With CHGNet 0.3.0 (machine-learned potential), we obtain for the tetragonal HfO2(1 0 0) surface (t_film = 7.1 Å) a specific surface energy of 0.76 J/m².